{"compound": "wurtzite GaN", "space_group": "P63mc, No. 186", "system": "Mn-on-Ga substitution complexed with a Sn-on-Ga substitution, charge 0, spin 5/2, about C1 symmetry, nucleus: Ga with 4 N at 1.90 to 1.96 Å, 3.17 Å from the atom with the most spin, mean of 2 alike", "method": "PBEsol on HSE06 geometries", "remark": "the isotropic part lacks core polarization", "isotropic hf interaction constant a of ⁶⁹Ga [MHz]": 12.7, "axial hyperfine coupling constant b of ⁶⁹Ga (with A∥ = a + 2b) [MHz]": 0.66}